Calculated properties

Hg2Ge2PAs3 [C2], +1% biaxial strain in the (001) plane by PET-OMat-S (machine-learned potential) => strain energy per atom 1.706 meV/atom, average in-plane normal stress (+ tensile, − compressive) 1.028 GPa
Ba2SrPbS4 [P2/m] by PET-MAD-S 1.6+D3(BJ) (machine-learned potential) => ΔHf -2.1 eV/atom